First-principles data

Within LAK on r²SCAN geometries, InP (F-43m) with Mn on 3.12% of the In sites (6.1×10²⁰ cm⁻³) (periodic array of neutral dopants, at the undoped r2SCAN+rVV10 lattice, site symmetry -43m, no spin-orbit coupling) (remark: not checked against measurements) is found to have a Fermi level below the valence band edge of 0.035 eV and a Fermi level below the conduction band edge of 1.606 eV.
lithium-doped CdTe (F-43m) with a dopant concentration of 2.3×10²⁰ atoms/cm³ (1.56% of the cadmium replaced) (ordered neutral dopants, r2SCAN+rVV10 lattice parameters of the pristine host, spin-orbit coupling neglected) was studied in r2SCAN (remark: not checked against measurements), where its Fermi level below the valence band edge (undoped host with as many holes in rigid bands) equals 0.081 eV and its density of states at the Fermi level (undoped host with as many holes in rigid bands) equals 4.3e+21 per eV per cm³.
Within r²SCAN on r²SCAN+rVV10 geometries, P-substituted γ-InSe (R3m, 6.25% P on the Se site, 1.1×10²¹ cm⁻³) (3D bulk layered phase, charge-neutral ordered dopants, site bonded to 3 In, lower half of its layer along z, undoped r2SCAN+rVV10 cell, 3m dopant site, no spin-orbit) (remark: not checked against measurements; another form is close in energy, and other methods may prefer it) is found to have a Fermi level below the valence band edge of 0.340 eV and a Fermi level below the conduction band edge of 1.032 eV.
InSb (F-43m) with Ge on 3.12% of the Sb sites (4.5×10²⁰ cm⁻³) (periodic array of neutral dopants, at the undoped r2SCAN+rVV10 lattice, no spin-orbit coupling) was studied in LAK on r²SCAN geometries (remark: not checked against measurements), where its Fermi level below the valence band edge (undoped host with as many holes in jellium) equals 0.198 eV.
Within TASK on r²SCAN geometries, Be-substituted InAlP2 (P-4m2, 3.12% of Al atoms replaced, dopant density 3.4×10²⁰ cm⁻³) (ordered-alloy model without spin-orbit coupling, periodic arrangement of neutral dopant atoms, undoped bulk r2SCAN cell dimensions) (remark: not checked against measurements) is found to have a Fermi level below the valence band edge of 0.153 eV and a Fermi level below the conduction band edge of 2.709 eV.
Within LAK on r²SCAN geometries, zinc-doped InSb (F-43m) with a dopant concentration of 2.3×10²⁰ atoms/cm³ (1.56% of the indium replaced) (ordered neutral dopants, r2SCAN+rVV10 lattice parameters of the pristine host, spin-orbit coupling neglected) (remark: not checked against measurements) is found to have a Fermi level below the valence band edge (undoped host with as many holes in rigid bands) of 0.126 eV and a density of states at the Fermi level (undoped host with as many holes in rigid bands) of 2.8e+21 per eV per cm³.
Within LAK on r²SCAN geometries, BAs (space group F-43m) doped with Ge to 2.3×10²¹ cm⁻³ (6.25% substitution of As) (periodic neutral impurities, r2SCAN lattice of the undoped host, spin-orbit coupling neglected) (remark: not checked against measurements) is found to have a Fermi level below the valence band edge (undoped host with as many holes in jellium) of 0.587 eV.
BP (F-43m) with Be on 1.56% of the B sites (6.7×10²⁰ cm⁻³) (periodic array of neutral dopants, at the undoped r2SCAN lattice, no spin-orbit coupling) was studied in r2SCAN (remark: not checked against measurements), where its Fermi level below the valence band edge equals 0.221 eV and its Fermi level below the conduction band edge equals 1.570 eV.
Within r²SCAN on r²SCAN+rVV10 geometries, 2H-MoSe2 (P63/mmc) with Ti on 4.17% of the Mo sites (6.7×10²⁰ cm⁻³) (bulk layered crystal, periodic array of neutral dopants, at the undoped r2SCAN+rVV10 lattice, no spin-orbit coupling) (remark: not checked against measurements) is found to have a Fermi level below the valence band edge (undoped host with as many holes in rigid bands) of 0.402 eV and a density of states at the Fermi level (undoped host with as many holes in rigid bands) of 8.7e+21 per eV per cm³.
silicon-doped InSb (F-43m) with a dopant concentration of 2.3×10²⁰ atoms/cm³ (1.56% of the antimony replaced) (ordered neutral dopants, r2SCAN+rVV10 lattice parameters of the pristine host, spin-orbit coupling neglected) was studied in r2SCAN (remark: not checked against measurements), where its Fermi level below the valence band edge equals 0.126 eV and its Fermi level below the conduction band edge equals 0.230 eV.
Within LAK on r²SCAN geometries, In-substituted Si3Ge (P-4m2, 0.521% of Si atoms replaced, dopant density 1.9×10²⁰ cm⁻³) (ordered alloy, neutral dopants (periodic supercell), site neighbored by 2 Si and 2 Ge, pristine r2SCAN lattice, site symmetry mm2, spin-orbit coupling excluded) (remark: not checked against measurements; another form is close in energy, and other methods may prefer it; the Fermi level is uncertain) is found to have a Fermi level below the valence band edge of 0.074 eV and a Fermi level below the conduction band edge of 0.927 eV.
beryllium-doped InSb (F-43m) with a dopant concentration of 4.5×10²⁰ atoms/cm³ (3.12% of the indium replaced) (ordered neutral dopants, r2SCAN+rVV10 lattice parameters of the pristine host, spin-orbit coupling neglected) was studied in TASK on r²SCAN geometries (remark: not checked against measurements), where its Fermi level below the valence band edge (undoped host with as many holes in jellium) equals 0.210 eV.
Within TASK on r²SCAN geometries, Be-substituted InAlP2 (P-4m2, 6.25% of Al atoms replaced, dopant density 6.8×10²⁰ cm⁻³) (ordered-alloy model without spin-orbit coupling, periodic arrangement of neutral dopant atoms, undoped bulk r2SCAN cell dimensions) (remark: not checked against measurements) is found to have a Fermi level below the valence band edge of 0.216 eV and a Fermi level below the conduction band edge of 2.777 eV.
Within LAK on r²SCAN geometries, carbon-doped AlAs (F-43m) with a dopant concentration of 3.4×10²⁰ atoms/cm³ (1.56% of the arsenic replaced) (periodic neutral impurities, r2SCAN lattice of the undoped host, spin-orbit coupling neglected) (remark: not checked against measurements) is found to have a Fermi level below the valence band edge (undoped host with as many holes in rigid bands) of 0.092 eV and a density of states at the Fermi level (undoped host with as many holes in rigid bands) of 5.5e+21 per eV per cm³.
Within r²SCAN on r²SCAN+rVV10 geometries, 2H-MoS2 (P63/mmc) with Ta on 3.12% of the Mo sites (5.8×10²⁰ cm⁻³) (bulk layered crystal, periodic array of neutral dopants, at the undoped r2SCAN+rVV10 lattice, no spin-orbit coupling) (remark: not checked against measurements) is found to have a Fermi level below the valence band edge (undoped host with as many holes in rigid bands) of 0.321 eV and a density of states at the Fermi level (undoped host with as many holes in rigid bands) of 2.9e+21 per eV per cm³.
CdTe (F-43m) with Sb on 6.25% of the Te sites (9.0×10²⁰ cm⁻³) (periodic array of neutral dopants, at the undoped r2SCAN+rVV10 lattice, no spin-orbit coupling) was studied in r2SCAN (remark: not checked against measurements), where its Fermi level below the valence band edge equals 0.152 eV and its Fermi level below the conduction band edge equals 1.250 eV.
Within HSE06 on r²SCAN geometries, CdTe (F-43m) with Cu on 6.25% of the Cd sites (9.0×10²⁰ cm⁻³) (periodic array of neutral dopants, at the undoped r2SCAN+rVV10 lattice, no spin-orbit coupling) (remark: not checked against measurements) is found to have a Fermi level below the valence band edge (undoped host with as many holes in rigid bands) of 0.206 eV and a density of states at the Fermi level (undoped host with as many holes in rigid bands) of 6.9e+21 per eV per cm³.
Within LAK on r²SCAN geometries, BP (space group F-43m) doped with Be to 1.3×10²¹ cm⁻³ (3.12% substitution of B) (periodic neutral impurities, r2SCAN lattice of the undoped host, spin-orbit coupling neglected) (remark: not checked against measurements) is found to have a Fermi level below the valence band edge of 0.341 eV and a Fermi level below the conduction band edge of 2.030 eV.
Within LAK on r²SCAN geometries, zinc-doped germanium (Fd-3m) with a substitutional dopant concentration of 3.4×10²⁰ cm⁻³ (0.781 at.%) (periodically repeated neutral dopants, lattice constants fixed at the undoped r2SCAN values, no SOC, L-point conduction band edge) (remark: not checked against measurements) is found to have a Fermi level below the valence band edge (undoped host with as many holes in rigid bands) of 0.322 eV and a density of states at the Fermi level (undoped host with as many holes in rigid bands) of 3.5e+21 per eV per cm³.
Within LAK on r²SCAN+rVV10 geometries, 2H-MoSe2 (space group P63/mmc) with Sb replacing 2.08% of the Se atoms (6.7×10²⁰ cm⁻³) (layered crystal in bulk form, neutral dopant superlattice, r2SCAN+rVV10 cell parameters of the undoped host, SOC excluded) (remark: not checked against measurements; the sampled k-points may miss some valleys) is found to have a Fermi level below the valence band edge of 0.237 eV and a Fermi level below the conduction band edge of 1.243 eV.
Within LAK on r²SCAN geometries, GaP (space group F-43m) doped with Si to 1.5×10²¹ cm⁻³ (6.25% substitution of P) (periodic neutral impurities, r2SCAN lattice of the undoped host, spin-orbit coupling neglected) (remark: not checked against measurements) is found to have a Fermi level below the valence band edge of 0.267 eV and a Fermi level below the conduction band edge of 2.302 eV.
Within HSE06 on r²SCAN geometries, Mg-doped InAlP2 (P-4m2, 1.4×10²¹ cm⁻³, 12.5% of Al sites substituted) (ordered-alloy model without spin-orbit coupling, periodic arrangement of neutral dopant atoms, undoped bulk r2SCAN cell dimensions) (remark: not checked against measurements) is found to have a Fermi level below the valence band edge (undoped host with as many holes in jellium) of 0.317 eV.
ZnSe (F-43m) with Li on 3.12% of the Zn sites (6.9×10²⁰ cm⁻³) (periodic array of neutral dopants, at the undoped r2SCAN lattice, no spin-orbit coupling) was studied in HSE06 on r²SCAN geometries (remark: not checked against measurements), where its Fermi level below the valence band edge equals 0.145 eV and its Fermi level below the conduction band edge equals 2.561 eV.
BP (F-43m) with Mg on 6.25% of the B sites (2.7×10²¹ cm⁻³) (periodic array of neutral dopants, at the undoped r2SCAN lattice, no spin-orbit coupling) was studied in TASK on r²SCAN geometries (remark: not checked against measurements), where its Fermi level below the valence band edge (undoped host with as many holes in rigid bands) equals 0.623 eV and its density of states at the Fermi level (undoped host with as many holes in rigid bands) equals 7e+21 per eV per cm³.